Computed values

Al$_6$GaP$_3$As$_4$ [R3m, No. 160] by PET-OMat-S (machine-learned potential) => formation energy from the elements -0.5 eV per atom
In3Ga2Al2Sb7 [I-4m2] by DFT (r2SCAN) => formation energy from the elements -0.2 eV per atom